We ran PBE-D3 on SiO2 in the Theta-1 (TON) structure with 9 CF2 groups at bridging sites and found that its refractive index (RI) is 1.554, its relative static permittivity ε_r(0) is 3.92 and its mass per unit volume is 2.29 g/cm³.